Simulation summary

compound; case; method; remark; result
aqueous reaction of [MoO3(C2H3O2)]⁻ with H2O to give [MoO3(C2H3O2)(OH)]²⁻ and H⁺; ligand, in any protonation state: acetate; LC-ωPBE-D3(BJ)/SMD//B3LYP-D4 with no outer waters and a literature proton hydration energy; "the same calculation in ωB97M-V/SMD missed its lab check; the method's mean absolute error on like measurements is 4.1 log units"; pKa at 25 °C 12.9
aqueous deprotonation reaction [CoCl2(H2O)4]⁺ → [CoCl2(OH)(H2O)3] + H⁺; -; PBE0-D3(BJ)/SMD//B3LYP-D4 with no outer waters and a literature proton hydration energy; "the same calculation in ωB97M-V/SMD missed its lab check; the method's mean absolute error on like measurements is 4.1 log units; a closed shell was kept, though an open one is lower"; pKa at 25 °C 2.3
aqueous deprotonation reaction [Al(C2O4)(H2O)4]⁺ → [Al(C2O4)(OH)(H2O)3] + H⁺; ligand, in any protonation state: oxalate; r2SCAN-D4/SMD//B3LYP-D4 with no outer waters and a literature proton hydration energy; "the same calculation in ωB97M-V/SMD missed its lab check; the method's mean absolute error on like measurements is 4.0 log units"; pKa at 25 °C 0.6
reversible dissociation of C7H6N2(aq) to C7H5N2⁻(aq) and H⁺(aq); ligand, in any protonation state: benzimidazole; ωB97M-V/SMD//B3LYP-D4 with 12 explicit outer waters plus a DLPNO-CCSD(T) correction found without them; the method's mean absolute error on like measurements is 1.0 log units; pKa at 25 °C 12.4
aqueous deprotonation reaction [Ru(C6H4O2)(H2O)4]⁺ → [Ru(C6H4O2)(OH)(H2O)3] + H⁺; ligand, in any protonation state: catecholate; PBE0-D3(BJ)/SMD//B3LYP-D4 with 12 explicit outer waters; "the same calculation in ωB97M-V/SMD missed its lab check; the method's mean absolute error on like measurements is 2.2 log units"; pKa at 25 °C 3.0
the aqueous equilibrium [ReO3Cl(H2O)2] ⇌ [ReO3Cl(OH)(H2O)]⁻ + H⁺; -; ωB97M-V/C-PCM//B3LYP-D4 with no outer waters and a literature proton hydration energy; the same calculation in ωB97M-V/SMD missed its lab check; pKa at 25 °C -3.2
loss of H⁺ from the neutral complex [Sb(OH)5(H2O)] to give [Sb(OH)6]⁻ in water; -; ωB97M-V/SMD//B3LYP-D4 with no outer waters and a literature proton hydration energy; "this method missed its lab check; the method's mean absolute error on like measurements is 4.1 log units"; "pKa at 25 °C -0.2; standard Gibbs energy of reaction at 25 °C -1.0 kJ/mol"
reaction [Ce(SO4)2(H2O)6]⁻(aq) ⇌ [Ce(SO4)2(OH)(H2O)5]²⁻(aq) + H⁺(aq); ligand, in any protonation state: sulfate; PBE0-D3(BJ)/SMD//B3LYP-D4 with 12 explicit outer waters; "the same calculation in ωB97M-V/SMD missed its lab check; the method's mean absolute error on like measurements is 2.2 log units"; pKa at 25 °C 10.8
loss of H⁺ from the neutral complex [NbF4(OH)(H2O)] to give [NbOF4(H2O)]⁻ in water; -; PBE0-D3(BJ)/SMD//B3LYP-D4 with no outer waters and a literature proton hydration energy; "the same calculation in ωB97M-V/SMD missed its lab check; the method's mean absolute error on like measurements is 4.1 log units"; pKa at 25 °C -4.9
aqueous deprotonation reaction [Ni(C2H3O2)(H2O)5]⁺ → [Ni(C2H3O2)(OH)(H2O)4] + H⁺; ligand, in any protonation state: acetate; r2SCAN-D4/SMD//B3LYP-D4 with no outer waters and a literature proton hydration energy; "the same calculation in ωB97M-V/SMD missed its lab check; the method's mean absolute error on like measurements is 4.0 log units"; pKa at 25 °C 12.4
the aqueous equilibrium [ZrF(OH)(H2O)6]²⁺ ⇌ [ZrF(OH)2(H2O)4]⁺ + H2O + H⁺; -; ωB97M-V/C-PCM//B3LYP-D4 with no outer waters and a literature proton hydration energy; the same calculation in ωB97M-V/SMD missed its lab check; pKa at 25 °C -8.0
aqueous deprotonation reaction [Rh(OH)2(H2O)4]⁺ → [Rh(OH)3(H2O)3] + H⁺; -; ωB97M-V/SMD//B3LYP-D4 with 12 explicit outer waters plus a DLPNO-CCSD(T) correction found without them; "the same calculation in ωB97M-V/SMD missed its lab check; the method's mean absolute error on like measurements is 1.9 log units"; pKa at 25 °C 5.4
conversion of [InF3(H2O)4] to [InF3(OH)(H2O)2]⁻ in water by H⁺ dissociation coupled with H2O elimination; -; LC-ωPBE-D3(BJ)/SMD//B3LYP-D4 with no outer waters and a literature proton hydration energy; "the same calculation in ωB97M-V/SMD missed its lab check; the method's mean absolute error on like measurements is 4.1 log units"; pKa at 25 °C 4.1
the aqueous equilibrium [Mn(NH3)2(H2O)4]²⁺ ⇌ [Mn(NH3)2(OH)(H2O)2]⁺ + H2O + H⁺; -; r2SCAN-D4/SMD//B3LYP-D4 with no outer waters and a literature proton hydration energy; "the same calculation in ωB97M-V/SMD missed its lab check; the method's mean absolute error on like measurements is 4.0 log units"; pKa at 25 °C 11.8
ionization of neutral VO2Cl(H2O)3 in water yielding the VO2Cl(OH)⁻ anion, H⁺ and 2 H2O; -; PBE0-D3(BJ)/SMD//B3LYP-D4 with no outer waters and a literature proton hydration energy; "the same calculation in ωB97M-V/SMD missed its lab check; the method's mean absolute error on like measurements is 4.1 log units"; pKa at 25 °C -6.8
dissociation of aqueous [Al(C2H3O2)(H2O)5]²⁺ into [Al(C2H3O2)(OH)(H2O)4]⁺ and H⁺; ligand, in any protonation state: acetate; ωB97M-V/SMD//B3LYP-D4 with no outer waters and a literature proton hydration energy; "this method missed its lab check; the method's mean absolute error on like measurements is 4.1 log units"; "pKa at 25 °C -0.1; standard Gibbs energy of reaction at 25 °C -0.5 kJ/mol"